Simulation summary

According to transition-state theory on rev-vdW-DF2//r²SCAN+rVV10, the reaction [C4H9S]* + MoCl5 → Cl* + [C4H9S]MoCl4 at a full inhibitor layer of butanethiol (bound by BuSH + OH* → C4H9S* + H2O; 3.1 per nm²) on amorphous Ta$_{2}$O$_{5}$ with 4.7×10¹⁴ OH/cm² (1.27 nm² cell, gas at 10 Pa) (remark: not checked against measurements; a higher saddle may lie on the way; from a constrained structure, not a true saddle; in the adsorbed product the ligand only bridges to the surface; one patch of a glass that a learned potential made; the products lie above the transition state; the slab has a lower form; with estimated vibrations) has a log10 of the backward rate constant (s⁻¹) at 400 °C of 12.5.
At the r²SCAN+rVV10 level, CF$_{2}$ adsorbed on a bare RuAl(110) slab (coverage 1.00 per nm², reacted: split into CF (on Ru) and F (on Al), 1 C-F bond opened) (remark: this method missed its lab check; other products may be lower) shows an energy change on reactive adsorption of the gas-phase molecule (negative if exothermic) of -4.70 eV.
According to ωB97X-D3(BJ), gaseous NbCl4(SMe)⁻ (doublet, anion of: tetrachloro(methanethiolato)niobium) has a max. bond angle Cl-Nb-S of 115 °.
At the DFT-r2SCAN level, an In atom (neighbours O at 2.07, 2.10, 2.13 and 2.22 Å; H at 1.94 Å; nearest metal In at 3.30 Å; 1.94 Å from the defect) at an O vacancy holding two H (charge +2; as one H on metal and a hydroxyl; the missing O was bonded to 4 In; nearest metals In at 2.0 Å, In at 2.1 Å, In at 2.7 Å, In at 2.8 Å and In at 3.8 Å) in am-In$_{2}$O$_{3}$ (remark: not checked against measurements; a learned potential made the glass; without the cell's charged background, about 0.2 eV higher per unit of positive charge; with the core hole its sign may differ) shows an initial-state ΔBE(In 1s) vs. the In mean in the defect-free film of 0.65 eV and an initial-state ΔBE(In 1s) vs. the same atom without the defect of 0.74 eV.
According to r²SCAN+rVV10, an In atom (bonded to O and 2 C) of gaseous isopropoxodimethylindium (InMe2(OiPr)) (isolated molecule) has a bond distance R(In–O) of 2.02 Å, a length of the shortest indium–carbon bond of 2.14 Å and a largest bond length d(In–C) of 2.15 Å.
According to r²SCAN+rVV10, the band of the Si-H stretch of SiH bonded to Ge and two Si (one mode per cell) at the reacting site after the step H* + H* → H2(g) (with one atom from each of two neighbouring top atoms that aren't dimerised (SiH-H and GeH-H); each site atom also has an outer H) on H-terminated Si(001)-(2×1) (2.4 nm² cell) (remark: not checked against measurements; this method's intensities are noisy on Si and Ge, and weak ones by twofold or more; the product may have lower forms) has an IR intensity per cell from the dynamic dipole normal to the surface of 18 km/mol.
According to HSE06 on r²SCAN geometries, an O atom (bonded to 2 In and 2 Zn; to 3 In and 2 Zn without the defect; 3.39 Å from the defect) at an O vacancy holding two H (charge 0; as two H on metals; the missing O was bonded to 4 In; nearest metals In at 2.3 Å, In at 2.6 Å, In at 2.6 Å, In at 2.8 Å and Zn at 3.0 Å) in amorphous In-Zn oxide (In:Zn = 1:2) (remark: such values missed their lab check; a learned potential made the glass) has an oxygen-17 quadrupolar coupling C_Q of 1.40 MHz.
According to ωB97M-V//ωB97X-D3(BJ), the unimolecular decomposition MoH$_{2}$Cl$_{2}$⁻ → Cl + MoH$_{2}$Cl⁻ in vacuum (remark: not checked against measurements) has a fragmentation energy at 0 K of 4.46 eV.
According to DFT-r2SCAN, Pt at the coincidence-site interface joining Mo(001) to TiN(001) (one solute atom per 0.79 nm², matched at 8:9 surface cells, rotated by 45°, TiN strained by -0.7% and -0.7%) (remark: this method missed its lab check; an idealized interface, with no sites tried inside the TiN) has an effect of solute on work of separation, per solute atom, Rice-Wang (positive = cohesion-enhancing, negative = embrittling), Mo-side fracture surface carrying the solute of 1.03 eV and a Δ(2γ_int), solute on the Mo fracture surface of 0.21 J/m2.
According to scalar-relativistic MP2, an isolated neutral K–Hf atom pair (lowest electronic state found, classical scattering by the repulsive part of the potential, by centre-of-mass energy) (remark: not checked against measurements) has a momentum-transport cross section for collisions at 100 eV of 4.31 Å², a momentum-transport cross section for collisions at 300 eV of 2.60 Å² and a momentum-transport cross section for collisions at 1000 eV of 1.40 Å².
At the r²SCAN + transition-state theory with a kT/h prefactor level, a regular O atom near the interface of amorphous Al2O3 on amorphous InGaZnO4 (0.4 Å into the amorphous Al2O3 from interface 2, total charge +1, reaction: O-H → H on another O, sought towards the channel's middle) (remark: one path at one site in one model; not checked against measurements) shows a log10 k_−1 (k_−1 in s⁻¹, reverse step, ZPE-corrected) at 125 °C of 3.1 and a log10 k_−1 (k_−1 in s⁻¹, reverse step, ZPE-corrected) at 400 °C of 7.3.
According to optB88-vdW//rev-vdW-DF2, CH2C adsorbed on Ir(111) precovered with 3.9 I per nm² (1.03 nm² cell) (remark: the same calculation in rev-vdW-DF2 missed its lab check on clean surfaces) has a formation energy with CH$_{4}$(g) and H$_{2}$(g) as reference states of 1.82 eV and an E$_{ads}$ − E$_{ads}$(clean surface), positive if weaker of 0.39 eV.